Computed values

Q: What does r²SCAN+rVV10 give for the reaction TaCl5 → TaCl4* + Cl* (dissociative adsorption) on unpassivated TiN(100) surface (slab model with a 1.16 nm² lateral cell)?
A: The R(Ta-Cl) in the transition-state geometry, bond broken is 3.34 Å and the lower bound on ν_imag at the transition state is 67 cm⁻¹.